DFT results

When LaYSe2 in P4/mmm is calculated with PET-OMAD-S (machine-learned potential), the highest zone-center phonon frequency of the computed cell is 204.9 cm-1 and the mixing enthalpy with respect to Fm-3m LaSe and Fm-3m YSe is 31.27 meV/atom.
We ran vdW-DF-cx on the (001) surface of marcasite FeTe2 in Pnnm (3.9 Å film) (remark: doubtful) and found that its electron work function is 4.60 eV.
When neutral Mg_Si in Mg2SnSiN4 in I-4 (calculated in a cell of 40 atoms) is calculated with PBE, the total magnetization of the cell is 2 μ_B and the highest spin moment of any atom is 0.113 μ_B.
When Zr3C2 in R-3c is calculated with r²SCAN, the lattice constant a is 5.748 Å and the c lattice constant is 16.24 Å.
We ran rSCAN on N_C (site 1 of 2) in Si4C3Ge in I-42m (1 out of 12) and found that its calculated HOMO-LUMO gap is 0.000 eV.
We ran r²SCAN on L12 Pt3Cd (111) (4.6 Å thick layer) and found that its electron work function is 5.03 eV.
When the (001) surface plane of chromium monosilicide (CrSi) in P213 (4.5 Å thick layer) is calculated with r²SCAN, the electron work function is 4.64 eV. In the lab, CrSi (P213) shows a work function of 3.47 eV (298 K).
We ran r²SCAN on Ag_Ru in TiNbRu2 in Fm-3m (1 out of 16) (remark: doubtful: it includes the strain energy of another functional's geometry) and found that its energy of substitution is 1.88 eV.